First-principles data

SCAN run on Sc2MgO4 [R3m] finished: calculated min. direct gap = 3.795 eV
PBEsol run on YIn3 [P63/mmc] (remark: doubtful) finished: density of electronic states g(E) within roughly 0.2 eV on either side of the Fermi level = 0.423 states/eV per atom